Compound	System	Functional	Remark	r$_{min}$(W-W) within the cluster [Å]	Nearest-neighbour distance to surface F [Å]	Σq_Bader over the cluster atoms [e]	m$_s$ of the cluster (Hirshfeld, net) [Bohr magnetons]	Cluster/support interaction energy with the isolated cluster kept at its adsorbed geometry (positive for attraction) [eV]
W_5 on TiN(111) whose next N layer is fully replaced by F	lowest heaped or upright form	r2SCAN+rVV10	an idealized termination	2.32	2.15	0.92	0.9	1.86